DFT results

Crystal  Symmetry  Case  experiment  Functional  Remark  Result
MgB2C  Cmcm  (101) surface  -  DFT (r2SCAN)  -  surface energy σ 1.48 J m-2
CsNb6S8  P-6  -  -  isotropic Eliashberg theory in r²SCAN  -  isotropic Eliashberg T$_c$ (r2SCAN) 0.9 K
Ta$_4$LaNa$_3$O$_{12}$  Im$\bar{3}$  -  -  DFT (PBEsol)  -  shear modulus 95 GPa; Young modulus 235 GPa
TaDyN$_2$  Pnma  -  -  DFT (r2SCAN)  -  crystal density 12.35 g/cm3; formation energy ΔE$_{cp}$ relative to the most competing phases 10 meV atom⁻¹; density of states at the Fermi energy 0.11 per eV per atom
SrLaAlO$_4$ (strontium lanthanum aluminate)  I4mm  -  SrLaAlO4 (I4/mmm): thermal conductivity 6.1 W/(m K) (single crystal, Yb-doped laser crystal)  Boltzmann equation in r²SCAN  -  wave-like tunneling fraction of the lattice thermal conductivity at 300 K calculated with r2SCAN 4.00 %; κ$_L$ anisotropy (max/min) at 300 K from the r²SCAN phonon BTE 1.23; lattice thermal conductivity along the least conductive direction at 300 K (BTE, r2SCAN) 8.19 W/m-K; mean fractional phonon linewidth ⟨Γ/ω⟩ at T = 300 K from r²SCAN 2.2 %; BTE-calculated mean phonon thermal conductivity κ$_{ph}$ at 300 K using the r²SCAN functional 9.44 W/m-K
Ti$_3$InN$_2$  P6$_3$/mmc  -  -  DFT (r2SCAN)  -  crystal density 6.26 g/cm3; formation energy ΔE$_{cp}$ relative to the most competing phases 19 meV atom⁻¹; cohesive energy 5.78 eV per atom; density of states at the Fermi energy 0.54 per eV per atom
Ga$_3$Er$_5$  P6$_3$/mcm  -  -  r²SCAN+rVV10  -  spin polarization of the current (negative for minority spin) -1 %; r.m.s. velocity on the Fermi surface 1.72 10⁵ m/s; smallest principal value of the plasma frequency tensor 1.51 eV; ρλ product 32.2 10⁻¹⁶ Ω m²; product of bulk resistivity and mean free path along the most favourable axis 21.6 10⁻¹⁶ Ω m²; ρ$_{0λ}$ along the worst transport axis 42.6 10⁻¹⁶ Ω m²
TaLuCa$_2$O$_6$  P2$_1$  temperature: 300  -  Boltzmann equation in PET-MAD, on a structure that the potential relaxed and DFT didn't  -  κ$_C$/(κ$_P$ + κ$_C$) at 300 K (phonon BTE, ML potential) 37.07 %; fractional four-phonon scattering rate Γ$_4$/Γ$_{tot}$ of heat-carrying phonons at 300 K from the Boltzmann transport equation (BTE) using an ML interatomic potential 8.1 %; mean free path above which phonons carry half of the heat at 300 K (Boltzmann transport, machine-learned potential) 18.3 nm; phonon thermal conductivity along a at 300 K from the BTE with MLIP force constants 1.82 W/m-K; lattice thermal conductivity along the b axis at 300 K from the Boltzmann transport equation with a machine-learning potential 1.71 W/m-K; κ$_{ph}$ ∥ c (300 K, BTE, ML potential) 1.56 W/m-K
RaCdSiS4  Ama2  -  -  r²SCAN+rVV10  -  minimum optical phonon frequency at q = 0 34 cm-1; wavenumber of the highest vibrational mode at the Brillouin zone center with TO–LO splitting 562 cm-1; average frequency ω$_{avg}$ of the polar lattice vibrations 119 cm-1
AlIrNb$_6$  Pm$\bar{3}$  -  -  anisotropic Eliashberg theory in r²SCAN  -  anisotropic Migdal–Eliashberg critical temperature T$_c$ calculated with r²SCAN 4.3 K
Hf4Zr6Co9AuSn2Bi8  P-4  temperature: 900, bands: hse06, carriers: electrons, doping: 19  -  r²SCAN's bands fitted to HSE06's (with spin-orbit coupling)  -  E$_g$ used (HSE06+SOC) 1.13 eV
W$_2$Li$_3$O$_7$  Cmc2$_1$  -  -  r²SCAN+rVV10  -  volume per atom 10.2 Å³/atom
In$_2$Cu$_2$Se$_3$S  C2  (101) slab  -  DFT (r2SCAN)  -  surface energy σ 0.48 J m-2
Be$_2$GeSiN$_4$  Pc  (100) slab  -  DFT (r2SCAN)  -  surface energy σ 2.34 J m-2
hexagonal nickel(II) sulfide  -  temperature: 300  -  hybrid DFT (HSE06)  without scattering by spins  κ$_{ph}$ at 300 K along the most thermally conductive direction, from the BTE at the HSE06 level 7.66 W/m-K; mean lattice contribution to the thermal conductivity at 300 K with all elements monoisotopic (Boltzmann equation, HSE06) 7.52 W/m-K; aa component of the lattice thermal conductivity tensor at 300 K (phonon Boltzmann equation, DFT-HSE06) 7.20 W/m-K; HSE06 phonon thermal conductivity in the b direction at 300 K from Boltzmann transport theory 7.20 W/m-K; c-axis κ$_l$ at T = 300 K obtained by solving the BTE at the HSE06 level 7.66 W/m-K
LaZn10Al  I41/amd  -  -  anisotropic Eliashberg theory in r²SCAN  -  anisotropic Migdal–Eliashberg critical temperature T$_c$ calculated with r²SCAN 0.4 K
Na4Zn3V3O12Cl  P63  -  -  DFT (r2SCAN)  -  calculated energy band gap 3.90 eV
V$_2$Ta$_6$LaSr$_7$O$_{24}$  R32  wavelength: 555, thickness: 200  -  r²SCAN, for the best-conducting or the mean polarisation  -  energy of the first plasmon for the polarisation of highest conductivity or averaged over polarisations 0.70 eV
Ti$_7$B$_{10}$N$_2$  R$\bar{3}$m  -  -  DFT (r2SCAN)  -  ΔE$_f$ -1.28 eV per atom
TaOBr$_3$ (tantalum oxytribromide)  P4$_2$/mnm  -  -  HSE06+D3  relaxed again to a volume 9% smaller than its try's  Raman scattering efficiency of the strongest peak above 50 cm⁻¹ (HSE06) 811.8 10⁻⁹ per cm and steradian; HSE06 Raman efficiency summed over all non-longitudinal modes above 50 cm⁻¹ 3122.3 10⁻⁹ per cm and steradian; fraction of the total integrated Raman intensity in the strongest peak (HSE06) 26 %; frequency of the highest optical mode at Γ calculated with the HSE06 hybrid functional, neglecting LO–TO splitting 440 cm-1
ReWVS$_6$  P6$_3$/m  -  -  r²SCAN+rVV10  -  ΔE$_f$ -0.92 eV per atom
ScHgCsSe$_3$  P3m1  -  -  HSEsol  -  ε$_{inf}$ 6.39; minimum optical phonon frequency at q = 0 28 cm-1; wavenumber of the highest vibrational mode at the Brillouin zone center with TO–LO splitting 284 cm-1
Ti$_6$Si$_2$P  P$\bar{6}$2m  -  -  phonons alone in r²SCAN, at 300 K  -  r2SCAN electron mean free path at 300 K 10.2 nm
TaTiN$_2$  P6$_3$/mmc  -  -  DFT (r2SCAN)  -  r.m.s. velocity on the Fermi surface 3.87 10⁵ m/s; a-axis plasma energy ħω_p 3.91 eV; plasma frequency along the b axis 3.91 eV; Drude plasma frequency for E ∥ c 4.85 eV